F4KMn in C2/m by r²SCAN+U+rVV10 => calculated least direct gap 2.56 eV
AuLa in Pnma by r2SCAN => density 10.10 g/cm³, cohesive energy 4.57 eV/atom, states at Fermi level 0.72 per eV per atom
Cl5CsSr2 in I4/mcm by HSE06 => calculated band gap 6.78 eV
La2O7Ti2 in Cmc2_1 by r2SCAN => density 5.78 g/cm³, energy above competing phases 6 meV/atom, cohesive energy 7.01 eV/atom [experimental value: La2O7Ti2 (P21): density = 5.6 g/cm³]
AgCs2I6In in Fm-3m by r2SCAN => net magnetic moment 0.00 μB per atom
RhVO4 in Pmmn by r2SCAN => volume 10.2 Å³ per atom
Cs2KP7 in Cm by r²SCAN+rVV10 => formation energy -0.48 eV per atom
Co2NaNiO6 in C2/m by r²SCAN+U => volume 11.5 Å³ per atom
Ag3F7Ni2 in Amm2 by r²SCAN+U => energy above competing phases 22 meV/atom
Cl3Lu in Immm by PBE => net magnetic moment 0.00 μB per atom
CoNi4Ga6 in P4/mmm by r2SCAN => shear modulus 49 GPa, Young's modulus 133 GPa
PtBe in P213 by r2SCAN => net magnetic moment 0.00 μB per atom
NaO5TaTi in C2/c by r²SCAN+U => volume 13.5 Å³ per atom
Ac3Fe4LaO12 in P4_2/nmc by r²SCAN linear response, Monte Carlo => Néel temperature by linear response 691 K
CsO6TeV in Ima2 by r2SCAN => formation energy -1.89 eV per atom
AuIn2P3Sn in P3m1 by r²SCAN+rVV10 => volume 26.6 Å³ per atom